Calculated properties

Calculations on antipolar orthorhombic (Pbca) Hf0.5Zr0.5O2 with Sn on 18.8% of the cation sites (stress-free, one quasi-random Hf13Zr13Sn6O64 cell) with r²SCAN+rVV10 yield an effective coordination number of Sn of 6.8, an average bond length of Sn of 2.130 angstrom, an effective coordination number of Hf of 6.9, an average bond length of Hf of 2.135 angstrom, an effective coordination number of Zr of 6.8 and an average bond length of Zr of 2.148 angstrom.

Calculations on tetragonal (P42/nmc) Hf0.5Zr0.5O2 with Sn on 6.25% of the cation sites (clamped to the polar phase's (001) plane at -2% biaxial strain, in its own lowest orientation, one quasi-random Hf15Zr15Sn2O64 cell) with r²SCAN+rVV10 (remark: the tetragonal cell is distorted, and is tetragonal only on average) yield an effective coordination number of Sn of 5.7, an average bond length of Sn of 2.049 angstrom, an effective coordination number of Hf of 6.2, an average bond length of Hf of 2.108 angstrom, an effective coordination number of Zr of 6.7 and an average bond length of Zr of 2.148 angstrom.

With r²SCAN+rVV10, we obtain for Sn:ZrO2 in the non-polar Pbcn phase, 37.5% Sn on cation sites (fully relaxed, single Zr20Sn12O64 SQS) an effective coordination number of Sn of 5.9, an average bond length of Sn of 2.068 angstrom, an effective coordination number of Zr of 5.7, an average bond length of Zr of 2.093 angstrom, an effective coordination number of O of 2.9 and an average bond length of O of 2.083 angstrom.